| compound | case | theory | remark | passivation reaction energy (negative if exothermic) exchanging atoms with α-rhombohedral B and Si (Fermi level at mid-gap of Si) [eV] |
|---|---|---|---|---|
| Si dangling bond (backed by three O) with B in place of the Si near the interface of SiO2 on Si(001) | 3.1 Å into the a-SiO₂ from interface 1 | HSE06 hybrid DFT | one site in one model; not checked against measurements | -1.31 |
| Si dangling bond (backed by two Si and one O) with B in place of the Si near the interface of HfO2 on Si(001) | interface 2 (lower Si(001) face in contact with HfO₂), 0.6 Å into the Si | HSE06 hybrid DFT | one site in one model; not checked against measurements | -0.44 |